Computed values

Ge(100)-(2×1), with one H on each dimer atom, etch step (*Ge)2(*GeH)Ge• + NF3(g) → (*Ge)2(*GeH)GeF + NF2(g) (the dangling bond taking F from NF3), 1.28 nm² cell / transition-state theory on HSE06-D3(BJ)//r2SCAN+rVV10 (remark: this method missed its lab check on barriers; semilocal DFT tends to lower or remove radicals' barriers) / log10 of the rate of passage through the TS in s⁻¹ per free site from the gas-phase reactant at 1 Torr and 25 °C -0.9 / log10 of the rate of passage through the TS in s⁻¹ per free site from the gas-phase reactant at 1 Torr and 250 °C 0.9 / log10 of the rate of passage through the TS in s⁻¹ per free site from the gas-phase reactant at 1 Torr and 600 °C 2.1 / log10 of the rate constant in s⁻¹ for reaction from the adsorbed state at 25 °C 7.6